Within r2SCAN, K_Ga in ordered Ga0.875Al0.125As [F-43m] (an ordered alloy, on the 24g site with 4 As neighbours at a mean 2.46 Å) (remark: this charge state isn't settled) is found to have a d_min(K–As), q = 0 of 2.84 Å and a K dopant offset from the lattice site at q = 0 of 1.20 Å. K_Al in CuAu-I Ga0.5Al0.5As (an ordered alloy) was studied in DD-RSH-CAM, where its d_min(K–As), q = -2 equals 2.89 Å and its K dopant offset from the lattice site at q = -2 equals 0.89 Å. Within DD-RSH-CAM, K_Al in ordered In0.75Al0.25As [P-43m] (an ordered alloy) is found to have a d_min(K–As), q = -2 of 2.98 Å and a K dopant offset from the lattice site at q = -2 of 1.06 Å.